According to HSE06, a pair made of Nb on the Hf site and Sc on the Hf site (Nb_Hf–Sc_Hf) in monoclinic hafnium oxide (remark: the host may rearrange around Sc_Hf(+1)) has a binding energy (positive if they attract) (Fermi level at the host's own trapped hole's level) of -0.06 eV.
According to HSE06, a pair made of Mg on the Si site and the H interstitial (Mg_Si–Hᵢ) in α-quartz silica in #154 (remark: the host may rearrange around Mg_Si–H_i(+2); the host may rearrange around Mg_Si(+1); a lower state of Mg_Si(+1) may be missing) has a binding energy (positive if they attract) (Fermi level at the valence band's top) of 1.07 eV.
According to HSE06, a pair made of Ga on the In site and the H interstitial (Ga_In–Hᵢ) in bixbyite indium oxide has a binding energy (positive if they attract) (Fermi level at the host's own trapped hole's level) of 0.11 eV, a binding energy (positive if they attract) (Fermi level at mid-gap) of 0.24 eV, a binding energy (positive if they attract) (Fermi level at the conduction band's bottom) of 0.24 eV and a binding energy (positive if they attract) (between neutral defects) of 0.24 eV.
According to r2SCAN, C on O's site next to C on O's site in monoclinic ZrO2 in P21/c (remark: a level of C_O–C_O may be missing) has a binding energy (positive if they attract) (C_O(+1) + C_O(+3) → C_O–C_O(+4)) of 4.45 eV, a binding energy (positive if they attract) (C_O(+1) + C_O(+1) → C_O–C_O(+2)) of 5.81 eV, a binding energy (positive if they attract) (C_O(-2) + C_O(+3) → C_O–C_O(+1)) of 5.38 eV, a binding energy (positive if they attract) (C_O(-2) + C_O(+2) → C_O–C_O(0)) of 4.61 eV, a binding energy (positive if they attract) (C_O(-2) + C_O(0) → C_O–C_O(-2)) of 2.52 eV and a binding energy (positive if they attract) (C_O(-2) + C_O(-2) → C_O–C_O(-4)) of -0.90 eV.